Computed values

Carbon incorporated on the fluorine sublattice (C$_\text{F}$) in fluorite CaF$_{2}$ was studied in HSE06, where its distance between C and its nearest neighbor F in the +5 charge state equals 1.31 Å, its C dopant offset from the lattice site at q = +5 equals 1.87 Å, its distance between C and its nearest neighbor F in the +3 charge state equals 1.41 Å, its C dopant offset from the lattice site at q = +3 equals 0.42 Å, its distance between C and its nearest neighbor F in the +2 charge state equals 1.44 Å and its C dopant offset from the lattice site at q = +2 equals 0.35 Å.